Simulation summary

Al$_{4}$PAsBiSb (Pm, No. 6) by r²SCANh => calculated band gap 1.1 eV
Al4Se4BrClI2 (P1) by HSE06+D3 => calculated band gap 2.9 eV